Simulation summary

Within r2SCAN+rVV10, Ni(111) on a ScPO4(100) substrate (remark: this method failed a lab check: a work of adhesion's change between two substrates) is found to have a work of separation of 0.86 J/m², a work of adhesion (at most twice the metal's surface energy) of 0.86 J/m² and a contact angle of 131 degrees.

the ZrNi2Si2/β-Ga2O3(001) interface was studied in r2SCAN with HSE06 band edges (remark: this method failed its lab check), where its electron barrier equals 0.24 eV and its hole barrier equals 3.94 eV.

Within r2SCAN+rVV10 with HSE06 band edges, a film of Ir2P(100) on MgO(100) (remark: this method failed a lab check: a barrier's change between two metals on one substrate) is found to have an electron barrier of 3.15 eV and a hole barrier of 3.54 eV.

Within r2SCAN+rVV10 with HSE06 band edges, a film of YH2(111) on SrF2(111) (remark: this method failed a lab check: a barrier's change between two metals on one substrate) is found to have an electron barrier of 1.66 eV and a hole barrier of 7.41 eV.

Fdd2 Ba3P4(010) on P-3m1 SrZn2P2(10-11) was studied in r2SCAN+rVV10, where its work of separation equals 0.65 J/m², its shortest distance across equals 2.33 Å and its interface dipole equals -0.72 eV.

Within r2SCAN+rVV10 with HSE06 band edges, Mg(0001) on Sc2Si2O7(110) (thortveitite structure) is found to have an electron barrier of 1.12 eV.

Within r2SCAN with HSE06 band edges, the ScSi/Si(110) interface, with segregated In (remark: this method failed its lab check) is found to have an electron barrier of 0.48 eV and a hole barrier of 0.64 eV.

Within r2SCAN, a-Al2O3 with a crystalline Al3Ta metal gate, with 7 interfacial O atoms per nm² (remark: a learned potential made the glass; this method failed its lab check) is found to have an effective work function of 3.661 eV.